Computed values

r2SCAN run on Ba3Rh4Sn16 (I4/mmm) finished: plasma energy = 2.90 eV, root mean square (RMS) electron velocity on the Fermi surface = 4.34 ×10⁵ m/s, product of electrical resistivity ρ and carrier mean free path λ = 28.1 ×10⁻¹⁶ Ω m², lowest plasma frequency ω_p = 2.89 eV, ħω_p (max) = 2.91 eV, figure of merit ρλ along the optimal transport axis = 26.2 ×10⁻¹⁶ Ω m²
r2SCAN run on Ti6Co5 (Cmmm) finished: plasma energy = 3.41 eV, root mean square (RMS) electron velocity on the Fermi surface = 2.99 ×10⁵ m/s, product of electrical resistivity ρ and carrier mean free path λ = 14.1 ×10⁻¹⁶ Ω m², lowest plasma frequency ω_p = 3.34 eV, ħω_p (max) = 3.46 eV, figure of merit ρλ along the optimal transport axis = 13.5 ×10⁻¹⁶ Ω m²
r2SCAN run on MnCoPtGa (F-43m) finished: plasma energy = 5.63 eV, root mean square (RMS) electron velocity on the Fermi surface = 8.03 ×10⁵ m/s, product of electrical resistivity ρ and carrier mean free path λ = 13.1 ×10⁻¹⁶ Ω m², current spin polarization = 89 %
r2SCAN run on CaLa2PdIn3Ge2 (Amm2) finished: plasma energy = 2.78 eV, root mean square (RMS) electron velocity on the Fermi surface = 4.43 ×10⁵ m/s, product of electrical resistivity ρ and carrier mean free path λ = 29.5 ×10⁻¹⁶ Ω m², lowest plasma frequency ω_p = 2.64 eV, ħω_p (max) = 2.88 eV, figure of merit ρλ along the optimal transport axis = 25.0 ×10⁻¹⁶ Ω m²
r2SCAN+rVV10 run on Sr2Pt3AgBi4 (P-4m2) finished: plasma energy = 3.71 eV, root mean square (RMS) electron velocity on the Fermi surface = 6.29 ×10⁵ m/s, product of electrical resistivity ρ and carrier mean free path λ = 23.4 ×10⁻¹⁶ Ω m², lowest plasma frequency ω_p = 2.86 eV, ħω_p (max) = 4.07 eV, figure of merit ρλ along the optimal transport axis = 20.0 ×10⁻¹⁶ Ω m²
r2SCAN+rVV10 run on BaPtBiSb (Cmcm) finished: plasma energy = 3.83 eV, root mean square (RMS) electron velocity on the Fermi surface = 7.39 ×10⁵ m/s, product of electrical resistivity ρ and carrier mean free path λ = 25.6 ×10⁻¹⁶ Ω m², lowest plasma frequency ω_p = 2.47 eV, ħω_p (max) = 4.67 eV, figure of merit ρλ along the optimal transport axis = 18.3 ×10⁻¹⁶ Ω m²
r2SCAN run on YRhIr2B (P4/mmm) finished: plasma energy = 3.82 eV, root mean square (RMS) electron velocity on the Fermi surface = 3.78 ×10⁵ m/s, product of electrical resistivity ρ and carrier mean free path λ = 13.3 ×10⁻¹⁶ Ω m², lowest plasma frequency ω_p = 3.80 eV, ħω_p (max) = 3.86 eV, figure of merit ρλ along the optimal transport axis = 12.8 ×10⁻¹⁶ Ω m²
r2SCAN run on Sc3Pd2CuIn3 (P-62m) finished: plasma energy = 3.40 eV, root mean square (RMS) electron velocity on the Fermi surface = 4.17 ×10⁵ m/s, product of electrical resistivity ρ and carrier mean free path λ = 20.4 ×10⁻¹⁶ Ω m², lowest plasma frequency ω_p = 2.28 eV, ħω_p (max) = 4.93 eV, figure of merit ρλ along the optimal transport axis = 11.1 ×10⁻¹⁶ Ω m²
r2SCAN run on Mg6PtZn5 (P2/m) finished: plasma energy = 6.51 eV, root mean square (RMS) electron velocity on the Fermi surface = 10.2 ×10⁵ m/s, product of electrical resistivity ρ and carrier mean free path λ = 12.4 ×10⁻¹⁶ Ω m², lowest plasma frequency ω_p = 5.63 eV, ħω_p (max) = 7.08 eV, figure of merit ρλ along the optimal transport axis = 10.9 ×10⁻¹⁶ Ω m²
r2SCAN run on Pd3Zn (Pmmn) finished: plasma energy = 3.91 eV, root mean square (RMS) electron velocity on the Fermi surface = 3.38 ×10⁵ m/s, product of electrical resistivity ρ and carrier mean free path λ = 13.3 ×10⁻¹⁶ Ω m², lowest plasma frequency ω_p = 2.94 eV, ħω_p (max) = 4.53 eV, figure of merit ρλ along the optimal transport axis = 9.83 ×10⁻¹⁶ Ω m²
r2SCAN run on VNi3Rh (Cm) finished: plasma energy = 3.22 eV, root mean square (RMS) electron velocity on the Fermi surface = 2.05 ×10⁵ m/s, product of electrical resistivity ρ and carrier mean free path λ = 11.4 ×10⁻¹⁶ Ω m², lowest plasma frequency ω_p = 2.97 eV, ħω_p (max) = 3.55 eV, figure of merit ρλ along the optimal transport axis = 9.54 ×10⁻¹⁶ Ω m²
r2SCAN run on Ta4SiC2 (Cmcm) finished: plasma energy = 3.03 eV, root mean square (RMS) electron velocity on the Fermi surface = 3.94 ×10⁵ m/s, product of electrical resistivity ρ and carrier mean free path λ = 22.5 ×10⁻¹⁶ Ω m², lowest plasma frequency ω_p = 2.90 eV, ħω_p (max) = 3.28 eV, figure of merit ρλ along the optimal transport axis = 19.4 ×10⁻¹⁶ Ω m²
r2SCAN+rVV10 run on Ca6PdSb2 (P-62m) finished: plasma energy = 1.55 eV, root mean square (RMS) electron velocity on the Fermi surface = 2.41 ×10⁵ m/s, product of electrical resistivity ρ and carrier mean free path λ = 59.2 ×10⁻¹⁶ Ω m², lowest plasma frequency ω_p = 0.89 eV, ħω_p (max) = 2.36 eV, figure of merit ρλ along the optimal transport axis = 30.2 ×10⁻¹⁶ Ω m²
r2SCAN run on Ce3Sn (Pm-3m) finished: plasma energy = 2.62 eV, root mean square (RMS) electron velocity on the Fermi surface = 2.32 ×10⁵ m/s, product of electrical resistivity ρ and carrier mean free path λ = 21.7 ×10⁻¹⁶ Ω m², current spin polarization = -73 %
r2SCAN run on Pd12Pt3Al (P4/mmm) finished: plasma energy = 4.32 eV, root mean square (RMS) electron velocity on the Fermi surface = 2.79 ×10⁵ m/s, product of electrical resistivity ρ and carrier mean free path λ = 9.44 ×10⁻¹⁶ Ω m², lowest plasma frequency ω_p = 3.32 eV, ħω_p (max) = 4.74 eV, figure of merit ρλ along the optimal transport axis = 8.02 ×10⁻¹⁶ Ω m²
r2SCAN run on TmPt2Si2 (I4/mmm) finished: plasma energy = 5.21 eV, root mean square (RMS) electron velocity on the Fermi surface = 5.82 ×10⁵ m/s, product of electrical resistivity ρ and carrier mean free path λ = 11.1 ×10⁻¹⁶ Ω m², lowest plasma frequency ω_p = 4.84 eV, ħω_p (max) = 5.90 eV, figure of merit ρλ along the optimal transport axis = 9.12 ×10⁻¹⁶ Ω m²
r2SCAN run on BaNi2SbAs (P4/nmm) finished: plasma energy = 3.92 eV, root mean square (RMS) electron velocity on the Fermi surface = 4.25 ×10⁵ m/s, product of electrical resistivity ρ and carrier mean free path λ = 14.8 ×10⁻¹⁶ Ω m², lowest plasma frequency ω_p = 1.77 eV, ħω_p (max) = 4.63 eV, figure of merit ρλ along the optimal transport axis = 10.8 ×10⁻¹⁶ Ω m²
r2SCAN+rVV10 run on C16H8Cl3Cu2N4S4Se4 (P-1) finished: plasma energy = 0.81 eV, root mean square (RMS) electron velocity on the Fermi surface = 1.73 ×10⁵ m/s, product of electrical resistivity ρ and carrier mean free path λ = 143 ×10⁻¹⁶ Ω m², lowest plasma frequency ω_p = 0.27 eV, ħω_p (max) = 1.34 eV, figure of merit ρλ along the optimal transport axis = 53.5 ×10⁻¹⁶ Ω m²
r2SCAN run on Sr9Tl4H (I4/m) finished: plasma energy = 1.41 eV, root mean square (RMS) electron velocity on the Fermi surface = 1.63 ×10⁵ m/s, product of electrical resistivity ρ and carrier mean free path λ = 44.2 ×10⁻¹⁶ Ω m², lowest plasma frequency ω_p = 1.36 eV, ħω_p (max) = 1.50 eV, figure of merit ρλ along the optimal transport axis = 38.4 ×10⁻¹⁶ Ω m²
r2SCAN run on NbPd4Au (C2/m) finished: plasma energy = 3.68 eV, root mean square (RMS) electron velocity on the Fermi surface = 3.25 ×10⁵ m/s, product of electrical resistivity ρ and carrier mean free path λ = 13.1 ×10⁻¹⁶ Ω m², lowest plasma frequency ω_p = 3.38 eV, ħω_p (max) = 4.19 eV, figure of merit ρλ along the optimal transport axis = 10.2 ×10⁻¹⁶ Ω m²
r2SCAN run on V6Cr5Fe (Immm) finished: plasma energy = 4.91 eV, root mean square (RMS) electron velocity on the Fermi surface = 3.96 ×10⁵ m/s, product of electrical resistivity ρ and carrier mean free path λ = 9.09 ×10⁻¹⁶ Ω m², lowest plasma frequency ω_p = 4.55 eV, ħω_p (max) = 5.43 eV, figure of merit ρλ along the optimal transport axis = 7.63 ×10⁻¹⁶ Ω m²
r2SCAN run on Sc3PtAl3Sn2 (P-62m) finished: plasma energy = 3.22 eV, root mean square (RMS) electron velocity on the Fermi surface = 3.75 ×10⁵ m/s, product of electrical resistivity ρ and carrier mean free path λ = 20.1 ×10⁻¹⁶ Ω m², lowest plasma frequency ω_p = 2.64 eV, ħω_p (max) = 3.47 eV, figure of merit ρλ along the optimal transport axis = 17.7 ×10⁻¹⁶ Ω m²
r2SCAN run on Ti2IrPt (P4/mmm) finished: plasma energy = 5.22 eV, root mean square (RMS) electron velocity on the Fermi surface = 4.86 ×10⁵ m/s, product of electrical resistivity ρ and carrier mean free path λ = 9.46 ×10⁻¹⁶ Ω m², lowest plasma frequency ω_p = 5.18 eV, ħω_p (max) = 5.30 eV, figure of merit ρλ along the optimal transport axis = 9.07 ×10⁻¹⁶ Ω m²
r2SCAN run on β-LaNiSb3 finished: plasma energy = 3.19 eV, root mean square (RMS) electron velocity on the Fermi surface = 6.47 ×10⁵ m/s, product of electrical resistivity ρ and carrier mean free path λ = 36.0 ×10⁻¹⁶ Ω m², lowest plasma frequency ω_p = 0.71 eV, ħω_p (max) = 3.91 eV, figure of merit ρλ along the optimal transport axis = 24.0 ×10⁻¹⁶ Ω m²
r2SCAN run on Pd8Si2Te (C2/m) finished: plasma energy = 4.48 eV, root mean square (RMS) electron velocity on the Fermi surface = 6.11 ×10⁵ m/s, product of electrical resistivity ρ and carrier mean free path λ = 15.7 ×10⁻¹⁶ Ω m², lowest plasma frequency ω_p = 3.74 eV, ħω_p (max) = 4.88 eV, figure of merit ρλ along the optimal transport axis = 14.2 ×10⁻¹⁶ Ω m²
r2SCAN run on Nb2SiC (P63/mmc) finished: plasma energy = 4.45 eV, root mean square (RMS) electron velocity on the Fermi surface = 5.94 ×10⁵ m/s, product of electrical resistivity ρ and carrier mean free path λ = 15.6 ×10⁻¹⁶ Ω m², lowest plasma frequency ω_p = 3.84 eV, ħω_p (max) = 5.46 eV, figure of merit ρλ along the optimal transport axis = 10.7 ×10⁻¹⁶ Ω m²
r2SCAN run on La6FeAu2 (P21/c) finished: plasma energy = 1.76 eV, root mean square (RMS) electron velocity on the Fermi surface = 1.92 ×10⁵ m/s, product of electrical resistivity ρ and carrier mean free path λ = 33.1 ×10⁻¹⁶ Ω m², lowest plasma frequency ω_p = 1.71 eV, ħω_p (max) = 1.79 eV, figure of merit ρλ along the optimal transport axis = 31.5 ×10⁻¹⁶ Ω m²
r2SCAN+rVV10 run on LaBi2 (Cmmm) finished: plasma energy = 4.49 eV, root mean square (RMS) electron velocity on the Fermi surface = 7.60 ×10⁵ m/s, product of electrical resistivity ρ and carrier mean free path λ = 20.3 ×10⁻¹⁶ Ω m², lowest plasma frequency ω_p = 3.06 eV, ħω_p (max) = 5.63 eV, figure of merit ρλ along the optimal transport axis = 13.8 ×10⁻¹⁶ Ω m²
r2SCAN run on Rh2PdIn4 (I4/mmm) finished: plasma energy = 5.46 eV, root mean square (RMS) electron velocity on the Fermi surface = 7.41 ×10⁵ m/s, product of electrical resistivity ρ and carrier mean free path λ = 12.8 ×10⁻¹⁶ Ω m², lowest plasma frequency ω_p = 4.39 eV, ħω_p (max) = 5.93 eV, figure of merit ρλ along the optimal transport axis = 11.0 ×10⁻¹⁶ Ω m²
r2SCAN run on ScPd2ZnGa2 (P-3m1) finished: plasma energy = 5.63 eV, root mean square (RMS) electron velocity on the Fermi surface = 6.55 ×10⁵ m/s, product of electrical resistivity ρ and carrier mean free path λ = 10.6 ×10⁻¹⁶ Ω m², lowest plasma frequency ω_p = 5.18 eV, ħω_p (max) = 5.84 eV, figure of merit ρλ along the optimal transport axis = 10.1 ×10⁻¹⁶ Ω m²
r2SCAN run on Nb4Rh5Ga (Pmmm) finished: plasma energy = 5.54 eV, root mean square (RMS) electron velocity on the Fermi surface = 5.08 ×10⁵ m/s, product of electrical resistivity ρ and carrier mean free path λ = 8.76 ×10⁻¹⁶ Ω m², lowest plasma frequency ω_p = 3.82 eV, ħω_p (max) = 6.59 eV, figure of merit ρλ along the optimal transport axis = 6.37 ×10⁻¹⁶ Ω m²
r2SCAN run on Pd5PtSn2 (Pbam) finished: plasma energy = 1.54 eV, root mean square (RMS) electron velocity on the Fermi surface = 2.58 ×10⁵ m/s, product of electrical resistivity ρ and carrier mean free path λ = 65.6 ×10⁻¹⁶ Ω m², lowest plasma frequency ω_p = 1.43 eV, ħω_p (max) = 1.61 eV, figure of merit ρλ along the optimal transport axis = 59.9 ×10⁻¹⁶ Ω m²